Calculated properties

| Formula | System | Method | Remark | Stable charge state q at EF = EV (amorphous ZrO2) [e] | Equilibrium charge state at EF = EC in a-ZrO2 [e] |
|---|---|---|---|---|---|
| interstitial H near the a-ZrO2/a-Al2O3 interface | within amorphous Al2O3, 4.7 Å off interface 2, attached to 1 O in charge state q = +1, to 2 Al in charge state q = -1 | TASK | one site in one model; shallow levels aren't counted; its depth differs with its charge | 1 | -1 |
| vacant O site near the boundary between non-crystalline ZrO2 and non-crystalline SiO2 | site in the amorphous SiO2 film, 5.6 Å off interface 2, CN = 2 (Si) | HISS | one site in one model; shallow levels aren't counted; includes a wider rearrangement of the stack | 2 | 0.00 |